Q: What does transition-state theory on HSE06-D3(BJ)//r2SCAN+rVV10 with a CCSD(T) cluster correction give for the reaction Si-H* + SiHCl3 → Si-Cl* + SiH2Cl2 (ligand's swap with surface hydrogen) on H-saturated Si(100)-2×1 (two H per dimer, one on each Si) (lateral cell size 1.18 nm²) (remark: not checked against measurements)?
A: The log10 of the gas-surface reaction rate per available site (s⁻¹) at a reactant partial pressure of 1 Torr and 100 °C is -18.5, the log10 of the gas-surface reaction rate per available site (s⁻¹) at a reactant partial pressure of 1 Torr and 200 °C is -14.3, the log10 of the gas-surface reaction rate per available site (s⁻¹) at a reactant partial pressure of 1 Torr and 300 °C is -11.5, the log10 of the gas-surface reaction rate per available site (s⁻¹) at a reactant partial pressure of 1 Torr and 400 °C is -9.5, the common logarithm of the rate coefficient in s⁻¹ for reaction from the adsorbed state at T = 100 °C is -12.1 and the common logarithm of the rate coefficient in s⁻¹ for reaction from the adsorbed state at T = 200 °C is -6.9.

Q: What does transition-state theory on rev-vdW-DF2//r2SCAN+rVV10 give for the etch step (*O)SiF3 + FNO(g) → *ONO + SiF4(g) (FNO breaking the last Si-O back bond; once the site has reacted with 1 HF) on F-covered SiO2(0001) (α-quartz, 9.7 F/nm²) (1.44 nm² slab model) (remark: r2SCAN+rVV10 missed its lab check on barriers; a lower path may exist)?
A: The log10 of the forward rate per vacant site (s⁻¹) from the gas at a reactant partial pressure of 1 Torr and 25 °C is -16.3, the log10 of the forward rate per vacant site (s⁻¹) from the gas at a reactant partial pressure of 1 Torr and 250 °C is -9.3, the log10 of the forward rate per vacant site (s⁻¹) from the gas at a reactant partial pressure of 1 Torr and 600 °C is -5.4, the common logarithm of the rate coefficient in s⁻¹ for crossing the barrier from the adsorbed state at 25 °C is -8.3 and the common logarithm of the rate coefficient in s⁻¹ for crossing the barrier from the adsorbed state at 250 °C is -0.4.

Task: estimate the transition-state theory on ωB97M-V//r2SCAN+rVV10 result for the etch step (*Si)2(*SiH)GeF + HF(g) → (*Si)2GeF2 + *SiH2 (HF breaking the Ge-Si dimer bond) on Si0.5Ge0.5(100) 2×1 with a single H bonded to each dimer atom (initial bond lengths at one Ge site: Ge–F 1.76 Å, Ge–Si 2.40, 2.41, 2.45 Å, cell area 1.22 nm²) (remark: r2SCAN+rVV10 missed its lab check on barriers; one random arrangement of the alloy).
Answer: base-10 logarithm of the forward rate per unoccupied site in s⁻¹, from the gas at 1 Torr, 25 °C -17.9, base-10 logarithm of the forward rate per unoccupied site in s⁻¹, from the gas at 1 Torr, 250 °C -8.8, base-10 logarithm of the forward rate per unoccupied site in s⁻¹, from the gas at 1 Torr, 600 °C -3.9, log10 of the unimolecular rate constant in s⁻¹ at 25 °C, adsorbed state to transition state -15.1, log10 of the unimolecular rate constant in s⁻¹ at 250 °C, adsorbed state to transition state -3.2 and log10 of the unimolecular rate constant in s⁻¹ at 600 °C, adsorbed state to transition state 3.2